Computed values

Q: What does r²SCAN+rVV10 give for a free-standing (0001) film of 7 cation layers cut from α (corundum, R-3c) Al2O3 (indexed on a 4.8 × 4.8 × 13.0 Å cell, 2×2 cell, bare, doped with 1 Ga for Al per 78 Å² cell, dopants in the second cation layer) (remark: this method missed its lab check)?
A: The E(Ga at site) − E(Ga at mid-film), negative if favorable is 0.027 eV per Ga.